{"compound": "lone Sn adatom at a square-microfaceted A step on Ru(0001)", "method": "transition-state theory on RPBE with PBEsol's prefactor", "remark": "the same calculation in r2SCAN+rVV10 missed its lab check on barriers", "rate per path of hopping on the terrace (25 °C) [s⁻¹]": 1.5e+10, "rate per path of hopping on the terrace (100 °C) [s⁻¹]": 3.8e+10}
{"compound": "lone Sb adatom at a square-microfaceted A step on Rh(111)", "method": "transition-state theory on PBEsol", "remark": "the same calculation in r2SCAN+rVV10 missed its lab check on barriers", "rate per path of hopping on the terrace (25 °C) [s⁻¹]": 4.8e+08, "rate per path of hopping on the terrace (100 °C) [s⁻¹]": 2.5e+09, "rate per path of hopping on the terrace (250 °C) [s⁻¹]": 1.7e+10, "rate per path of hopping on the terrace (400 °C) [s⁻¹]": 4.9e+10}